Simulation summary

| Formula | System | Method | Remark | Result |
|---|---|---|---|---|
| a-In-Ga-O (cation ratio In:Ga = 1:2) | O atom (bonded to 1 In and 2 Ga; 2.81 Å from the defect) at interstitial H (charge -1; as a hydroxyl; nearest metals Ga at 2.4 Å, In at 2.6 Å, Ga at 2.7 Å, Ga at 2.8 Å and Ga at 3.1 Å) | r²SCAN | not checked against measurements; a learned potential made the glass; metals trap two of the electrons, and in HSE06 such forms are almost never as stable as charge +1; includes a lasting rearrangement of the glass; without the cell's charged background, about 0.2 eV higher per unit of positive charge; with the core hole its sign may differ | initial-state ΔBE(O 1s) vs. the O mean in the defect-free film 0.32 eV; O 1s binding energy shift in the initial-state approximation, relative to the same atom without the defect 0.26 eV |
| a-In-Zn-O (cation ratio In:Zn = 1:2) | O atom (bonded to 4 Zn; 3.43 Å from the defect) at an O vacancy (charge +2; the missing O was bonded to 1 In and 3 Zn; nearest metals Zn at 1.9 Å, Zn at 2.3 Å, In at 2.3 Å, Zn at 2.6 Å and Zn at 2.9 Å) | r²SCAN | not checked against measurements; a learned potential made the glass; without the cell's charged background, about 0.2 eV higher per unit of positive charge; with the core hole its sign may differ | initial-state ΔBE(O 1s) vs. the O mean in the defect-free film 0.05 eV; O 1s binding energy shift in the initial-state approximation, relative to the same atom without the defect -0.07 eV |
| amorphous InGaZnO_x (In/Ga/Zn molar ratio 1/4/1) | O atom (bonded to 2 Ga and 1 Zn; 3.32 Å from the defect) at interstitial H (charge -1; as a hydroxyl; nearest metals Ga at 2.5 Å, In at 2.7 Å, In at 2.8 Å, In at 3.2 Å and Ga at 3.2 Å) | r²SCAN | not checked against measurements; a learned potential made the glass; metals trap two of the electrons, and in HSE06 such forms are almost never as stable as charge +1; without the cell's charged background, about 0.2 eV higher per unit of positive charge; with the core hole its sign may differ | initial-state ΔBE(O 1s) vs. the O mean in the defect-free film -0.39 eV; O 1s binding energy shift in the initial-state approximation, relative to the same atom without the defect 0.14 eV |
| a-In-Ga-O (cation ratio In:Ga = 2:1) | O atom (bonded to 4 In; 3.86 Å from the defect) at interstitial H (charge -1; as a hydroxyl; nearest metals In at 2.5 Å, In at 2.6 Å, In at 2.7 Å, Ga at 2.8 Å and Ga at 3.1 Å) | r²SCAN | not checked against measurements; a learned potential made the glass; metals trap two of the electrons, and in HSE06 such forms are almost never as stable as charge +1; includes a lasting rearrangement of the glass; without the cell's charged background, about 0.2 eV higher per unit of positive charge; with the core hole its sign may differ | initial-state ΔBE(O 1s) vs. the O mean in the defect-free film 0.58 eV; O 1s binding energy shift in the initial-state approximation, relative to the same atom without the defect -0.01 eV |
| amorphous InGaZnO_x (In/Ga/Zn molar ratio 1/1/2) | interstitial H (charge -1; with two electrons trapped on metals) | r²SCAN | not checked against measurements; a learned potential made the glass; without the cell's charged background, about 0.2 eV higher per unit of positive charge; with the core hole its sign may differ; most sites may ionize in a larger cell; some sites aren't minima in HSE06; most sites include a lasting rearrangement of the glass; most sites are probably less stable than at charge +1 | initial-state O 1s BE shift (avg. over non-OH O within 4 Å of the defect vs. same atoms without it, avg. of 33 sites) -0.05 eV; initial-state O 1s binding energy shift (averaged over non-hydroxyl O within 4 Å of the defect, relative to the same atoms in the defect-free structure, minimum of 33 sites) -0.27 eV; ΔBE(O 1s) (initial state, with defect minus without for the same atoms, mean over non-OH O at r ≤ 4 Å from the defect, max over 33 sites) 0.14 eV |
| amorphous InGaZnO4 with a low mass density of 5.24 g cm⁻³ | O atom (bonded to 3 In and 1 Ga; 2.48 Å from the defect) at an O vacancy holding one H (charge -1; as H on metal; the missing O was bonded to 1 In, 1 Ga and 1 Zn; nearest metals Ga at 1.5 Å, Zn at 1.7 Å, In at 2.3 Å, Zn at 3.0 Å and Zn at 3.3 Å) | r²SCAN | not checked against measurements; a learned potential made the glass; it may ionize in a larger cell; metals trap two of the electrons, and in HSE06 such forms are almost never as stable as charge +1; without the cell's charged background, about 0.2 eV higher per unit of positive charge; with the core hole its sign may differ | initial-state ΔBE(O 1s) vs. the O mean in the defect-free film -0.22 eV; O 1s binding energy shift in the initial-state approximation, relative to the same atom without the defect -0.23 eV |
| amorphous InGaZnO_x (In/Ga/Zn molar ratio 2/3/1) | O atom (bonded to 1 In and 2 Ga; 3.34 Å from the defect) at interstitial H (charge +1; as a hydroxyl; nearest metals Ga at 2.4 Å, Ga at 2.7 Å, Ga at 2.7 Å, Ga at 3.4 Å and In at 3.5 Å) | r²SCAN | not checked against measurements; a learned potential made the glass; without the cell's charged background, about 0.2 eV higher per unit of positive charge; with the core hole its sign may differ | initial-state ΔBE(O 1s) vs. the O mean in the defect-free film 0.39 eV; O 1s binding energy shift in the initial-state approximation, relative to the same atom without the defect 0.14 eV |
| am-Ga2O3 | O atom (bonded to 3 Ga; 3.92 Å from the defect) at an O vacancy holding one H (charge +1; as H on metal; the missing O was bonded to 3 Ga; nearest metals Ga at 1.8 Å, Ga at 2.2 Å, Ga at 2.3 Å, Ga at 3.1 Å and Ga at 3.6 Å) | r²SCAN | not checked against measurements; a learned potential made the glass; without the cell's charged background, about 0.2 eV higher per unit of positive charge; with the core hole its sign may differ | initial-state ΔBE(O 1s) vs. the O mean in the defect-free film 0.07 eV; O 1s binding energy shift in the initial-state approximation, relative to the same atom without the defect -0.01 eV |